Formula & Case & Functional & Remark & Energy relative to the wurtzite phase [meV per formula unit] \\
\hline
Ca-doped zincblende Al$_{0.67}$Sc$_{0.33}$N (6.25% cation substitution) with charge-compensating vacancies on 2.08% of the N sites & stress-free, one quasi-random Al29Sc16Ca3N47 cell & HSE06 on r2SCAN+rVV10 geometries & not checked against measurements & 140.4 \\
zincblende Al$_{0.75}$Sc$_{0.25}$N with 25% Ga cation substitution & stress-free, one quasi-random Al24Sc12Ga12N48 cell & HSE06 on r2SCAN+rVV10 geometries & not checked against measurements & 88.6 \\